At the r2SCAN level, SiO2 in P6422 (-1.6% biaxial strain in the (0001) plane) shows a unit-cell parameter a of 4.978 Å, a c lattice constant of 5.645 Å, a theoretical density of 2.470 g/cm3, a mean nearest-neighbour (NN) spacing of 1.604 Å, a d_min(O–first shell) of 1.604 Å and a first-shell O bond distance (max.) of 1.604 Å. Measurements on unstrained SiO2 (high quartz (hexagonal, called α in source), P6222) find a density of 2.533 g/cm³ (high-temperature form). Measurements on unstrained SiO2 (high quartz, P6222) find a = 4.999, c = 5.457 Å (high-temperature form).
At the PBE+U level, Ca3NiTaO7 in I4mm shows a unit-cell parameter a of 3.905 Å and a c lattice constant of 20.14 Å.